DFT results

B on Be's site next to F on O's site in wurtzite BeO (P63mc) (charge -2) was studied in r2SCAN (remark: such values missed their lab check, which had only other elements; functionals differ on Be's initial-state shifts), where its initial-state Be 1s BE shift vs. pristine bulk (one atom, 1.4 Å from defect center) equals -1.53 eV, its initial-state Be 1s BE shift vs. pristine bulk (one atom, 1.5 Å from defect center) equals -0.66 eV, its initial-state Be 1s BE shift vs. pristine bulk (one atom, 2.2 Å from defect center) equals -0.78 eV, its initial-state Be 1s BE shift vs. pristine bulk (one atom, 2.3 Å from defect center) equals -2.44 eV, its initial-state Be 1s BE shift vs. pristine bulk (one atom, 2.5 Å from defect center) equals -0.45 eV and its initial-state Be 1s BE shift vs. pristine bulk (one atom, 3.4 Å from defect center) equals -0.89 eV.